Computed values

rutile TiO$_{2}$(110), clean surface, reaction H2O → OH* + H* (dissociative adsorption), 1.15 nm² slab cell by r2SCAN+rVV10 (remark: this method missed its lab check on barriers; sensitive to the slab's thickness) → activation barrier relative to the adsorbed state 0.21 eV, transition-state energy relative to the separated reactants -0.92 eV, ΔE‡_rev 0.32 eV
amorphous Ga-Zn-O with Ga:Zn = 1:1, mean spectrum of 64 random O atoms, free of defects, 1 eV spectral broadening, measured ZnO peak used as the energy calibration standard by r2SCAN with a full core hole (remark: such values missed their lab check; a learned potential made the glass) → onset energy of the oxygen K-edge NEXAFS spectrum at the 0.25 Mb level 532.41 eV, centre of gravity of the oxygen K-edge X-ray absorption spectrum over 528–548 eV 538.70 eV, oxygen K-shell absorption peak energy E$_{p}$ (only peak) 534.8 eV
Ta [Im$\bar{3}$m], Zr randomly substituted for Ta, c = 12.0/100 per lattice site, no phonons, direction-averaged by LDA + Kubo-Greenwood on PBEsol geometries (remark: spin-orbit coupling, which is left out, would probably raise it) → residual resistivity ρ$_{0}$ 9.9 μΩ cm, residual resistivity per unit defect concentration 0.83 μΩ cm per % of sites
PtAl2 [Fm-3m], P migration by the interstitial mechanism, at rest P takes a site of Pt and pushes that atom out, under 1 bar of P2, as if the solution stayed dilute and no compound formed by r2SCAN + harmonic transition-state theory (remark: not checked against measurements; the lowest interstitial has a host atom off its site, which may take a high barrier to reach; in the undisturbed crystal it would dissolve less, bind to vacancies much more strongly and perhaps move faster; reaching this path from the most stable site may cost more; beyond the dilute limit, so only a formal value) → log10 P (permeability in atoms/m/s, T = 100 °C) -0.2, log10 P (permeability in atoms/m/s, T = 400 °C) 8.0, log10 P (permeability in atoms/m/s, T = 800 °C) 11.9
reaction Hf(NH2)Cp2* → HfCp2(NH)* + H* on Hf/N-terminated HfN(100) by harmonic transition-state theory on optB88-vdW//rev-vdW-DF2 (remark: the same calculation in rev-vdW-DF2 missed its lab check on barriers) → log10(k$_{f}$/s⁻¹) at 200 °C 3.0, log10(k$_{f}$/s⁻¹) at 300 °C 4.7, log10(k$_{f}$/s⁻¹) at 400 °C 6.0
bixbyite In$_{2}$O$_{3}$, Sn–N complex (SnIn–NO), charge +1, spin 1/2, on the In site with 6 O at a mean 2.18 Å, about C1 symmetry, nucleus: In with 5 O at 2.09 to 2.24 Å and 1 N at 2.51 Å, 2.51 Å from the atom with the most spin by PBEsol on HSE06 geometries → ¹¹⁵In nuclear quadrupole coupling constant -143 MHz, spin density integrated over the atom's Voronoi cell 0.014 electrons
I adsorbed on clean InP(110), coverage 2.7 nm⁻², reaction 1/2 I2(g) → I(surface), lateral cell area of 1.47 nm² by r2SCAN+rVV10 (remark: this method missed its lab check on metals; a rebuilt layer, which a real surface needn't reach) → average ΔE of reaction over the coverage range from zero to the present coverage -1.45 eV, average reaction energy from 1.4 per nm² to this coverage -1.70 eV
free-standing ($\bar{1}$11) slab of monoclinic (P21/c) Hf$_{0.5}$Zr$_{0.5}$O$_{2}$ with 6 cation layers, Hf and Zr in alternate planes, bare, doped with 1 Ti for Hf per 44 Å² cell, dopants in the second cation layer by r2SCAN+rVV10 (remark: not checked against measurements) → mean doping-induced bond-vector change in cation layer 1 from the dopant-side face 0.06 angstrom, mean doping-induced bond-vector change in cation layer 2 from the dopant-side face 0.09 angstrom, mean doping-induced bond-vector change in cation layer 3 from the dopant-side face 0.03 angstrom, mean doping-induced bond-vector change in cation layer 4 from the dopant-side face 0.01 angstrom, mean doping-induced bond-vector change in cation layer 5 from the dopant-side face 0.01 angstrom, mean doping-induced bond-vector change in cation layer 6 from the dopant-side face 0.01 angstrom
silanol-terminated SiO$_{2}$ (α-cristobalite, (101) face) with 4.9 single ≡Si–OH sites per nm², N atom (in C7H12HfNS; bonded to 2 C and Hf) of the adsorbed product of the step O-Hf(C5H5)(NMe2)2* + H2S → O-Hf(C5H5)(NMe2)(SH)* + HNMe2 (earlier: HfCp(NMe2)3 binds at O-H and loses NMe2 as HNMe2), surface coverage 0.61 nm⁻² by r2SCAN ΔSCF on r2SCAN+rVV10 geometries (remark: not checked against measurements; the product may have lower forms) → core-level shift of N 1s, referenced to N bonded to 2 C and Hf in isolated HfCp(NMe2)3, mean of 3 such atoms 0.55 eV, initial state contribution to the N 1s XPS shift relative to N bonded to 2 C and Hf in HfCp(NMe2)3 vapour, mean of 3 such atoms 1.12 eV, screening contribution to the N 1s binding-energy shift relative to N bonded to 2 C and Hf in cyclopentadienyltris(dimethylamido)hafnium vapour, averaged over 3 such atoms -0.57 eV
Ag [Fm-3m], Si migration by the vacancy mechanism, on Ag's site, paired with a vacancy of Ag by r2SCAN → Bader charge on Si at the saddle point 0.22 e, transition-state silicon magnetic moment 0 μB, defect relaxation volume in the saddle-point configuration -5.7 Å³, d$_{min}$(Si-Ag) at the TS 2.53 angstrom
amorphous 2:1:2 indium-gallium-zinc oxide, O atom (bonded to 1 In and 3 Zn; 3.30 Å from the defect) at interstitial H (charge -1; as a hydroxyl; nearest metals Zn at 2.6 Å, In at 2.6 Å, In at 2.9 Å, In at 2.9 Å and In at 3.0 Å) by r2SCAN (remark: not checked against measurements; a learned potential made the glass; it may ionize in a larger cell; metals trap two of the electrons, and in HSE06 such forms are almost never as stable as charge +1; without the cell's charged background, about 0.2 eV higher per unit of positive charge; with the core hole its sign may differ) → initial-state O 1s core-level binding energy shift relative to the O average in the defect-free film 0.02 eV, initial-state O 1s core-level binding energy shift relative to the same atom in the defect-free structure 0.02 eV
diamond cubic Si [Fd-3m], S on Si's site next to interstitial F, charge 0, spin 1/2, about Cs symmetry, nucleus: F with 1 Si at 1.62 Å, part of the defect, 3.24 Å from the atom with the most spin by r2SCAN on HSE06 geometries (remark: probably depends on the cell's size; sensitive to the k-mesh) → spin density integrated over the atom's Voronoi cell 0.017 electrons
SiH$_{3}$CH$_{3}$(a) → CH$_{3}$(a) + SiH$_{3}$(a) on Si-terminated Mo$_{3}$Si(110) with 3.0 adsorbed CO per nm², simulation cell of 1.35 nm² in the surface plane by rev-vdW-DF2 (remark: not checked against measurements) → energy change of the surface reaction, each species adsorbed on its own 0.09 eV
amorphous In-Ga oxide (In:Ga = 3:1), In atom (bonded to 5 O; 3.56 Å from the defect) at interstitial H (charge +1; as a hydroxyl; nearest metals In at 2.4 Å, In at 2.6 Å, In at 2.6 Å, In at 2.8 Å and In at 2.9 Å) by r2SCAN (remark: such values missed their lab check, which had only other elements; a learned potential made the glass) → ¹¹⁵In NQCC (C_Q) -256 MHz, EFG tensor asymmetry 0.53
amorphous Ga-Zn-O with Ga:Zn = 1:2, Zn atom (bonded to 4 O; 3.42 Å from the defect) at interstitial H (charge -1; as H on metal; nearest metals Ga at 1.6 Å, Ga at 2.4 Å, Zn at 3.0 Å, Zn at 3.2 Å and Zn at 3.3 Å) by HSE06 on r2SCAN geometries (remark: such values missed their lab check; a learned potential made the glass; usually not the lowest form at this charge; includes a lasting rearrangement of the glass) → zinc-67 quadrupolar coupling C_Q 15.5 MHz
(111) surface of copper, initially bare, with 9.1 chlorine atoms added per square nanometer, recoil ejection of CuCl from the surface, CuCl kicked as a unit along the outward surface normal, shared ligands included, bound by 9 Cu-Cu, 2 Cu-Cl and 2 Cl-Cu bonds, Cu 1.60 Å below the topmost atom, 0.66 nm² supercell, T = 0 K by RPBE on r2SCAN geometries (remark: the same calculation in r2SCAN missed its lab check on differences between elements' cohesive energies) → neutral CuCl removal energy at frozen geometry 2.36 eV